Computed values

trigonal Pd-Au-Ni-Sn compound PdAuNiSn2 (P3m1), bismuth at the tin position (Bi_Sn) (next to 3 Ni and 3 Pd), 1 in 12 by DFT (r2SCAN) -> lattice constant a 4.419 Å, lattice constant c 10.90 Å, mean distance from the doped site to its 6 nearest neighbours 2.732 Å, change in volume per atom 1.208 %
hexagonal Mo2CSi (P-6m2) by DFT (r2SCAN) -> lattice constant a 2.979 Å, lattice constant c 6.496 Å
monoclinic iridium nitride IrN2 (P21/c), strontium at the iridium position (Sr_Ir), 1 in 12 by DFT-PBEsol -> lattice constant a 4.873 Å, lattice constant b 4.920 Å, lattice constant c 4.899 Å, mean distance from the doped site to its 6 nearest neighbours 2.362 Å, change in volume per atom 4.010 %
rhombohedral LaAlB2O6 (R-3), sulfur at the oxygen position (S_O), 16.7% S by hybrid DFT (HSE06) -> lattice constant a 4.917 Å, lattice constant c 16.82 Å, mean distance from the doped site to its nearest neighbour 1.831 Å, change in volume per atom 12.23 %
monoclinic Ru-Ni-Al compound Ru3Ni2Al5 (P2/m), manganese at the ruthenium position (Mn_Ru) (site 2 of 2), 16.7% Mn by DFT-PBEsol -> lattice constant a 6.475 Å, lattice constant b 3.011 Å, lattice constant c 6.466 Å, mean distance from the doped site to its 14 nearest neighbours 2.718 Å, change in volume per atom -0.363 %
monoclinic MgPd7Sb2As2 (C2/m), lead at the arsenic position (Pb_As), 1 in 8 by DFT (r2SCAN) -> lattice constant a 5.510 Å, lattice constant b 5.510 Å, lattice constant c 15.46 Å, mean distance from the doped site to its 5 nearest neighbours 2.687 Å, change in volume per atom 1.066 %
orthorhombic ScAsSe (Pnma) by DFT (r2SCAN) -> lattice constant a 6.941 Å, lattice constant b 3.717 Å, lattice constant c 9.209 Å
VMoSb4 (Cm) by DFT (r2SCAN) -> lattice constant a 10.06 Å, lattice constant b 3.624 Å, lattice constant c 8.108 Å
orthorhombic lanthanum gold sulfide LaAuS2 (Pnnm), chlorine at the sulfur position (Cl_S), 1 in 16 by DFT (r2SCAN) -> lattice constant a 6.120 Å, lattice constant b 7.512 Å, lattice constant c 4.461 Å, mean distance from the doped site to its nearest neighbour 2.372 Å, change in volume per atom -0.415 %
MgAl2O4 spinel, mercury at the aluminum position (Hg_Al), 1 in 16 by DFT (r2SCAN) -> lattice constant a 8.155 Å, mean distance from the doped site to its 6 nearest neighbours 2.217 Å, change in volume per atom 2.642 %
tetragonal Co-Ni-Cu-Al compound Co2NiCuAl4 (P4/mmm) by DFT-PBEsol -> lattice constant a 5.751 Å, lattice constant c 2.846 Å
cubic chromium gallium germanide Cr6GaGe (Pm-3), lead at the gallium position (Pb_Ga), 1 in 4 by DFT (r2SCAN) -> lattice constant a 4.588 Å, mean distance from the doped site to its 12 nearest neighbours 2.669 Å, change in volume per atom 2.542 %
TaNbCr3Ni (P2/m) by DFT-PBEsol -> lattice constant a 4.940 Å, lattice constant b 4.703 Å, lattice constant c 6.818 Å, density 10.27 g/cm³, mean distance to the nearest neighbour 2.503 Å, mean distance from Ni to its 6 nearest neighbours 2.470 Å
tetragonal ordered Cd0.8Zn0.2S (I-4) by DFT (r2SCAN) -> lattice constant a 9.130 Å, lattice constant c 5.791 Å
EuFe4Sb12 (Im-3), Cr substituting for Fe, 1 in 8 by DFT-PBEsol (remark: not the ground state) -> lattice constant a 9.095 Å, mean distance from the doped site to its 6 nearest neighbours 2.618 Å
Zr4GaGe7 (C2), Ti substituting for Zr (next to 10 Ge), 1 in 16 by DFT (r2SCAN) -> lattice constant a 5.360 Å, lattice constant b 5.358 Å, lattice constant c 15.29 Å, mean distance from the doped site to its 10 nearest neighbours 2.854 Å, change in volume per atom -0.649 %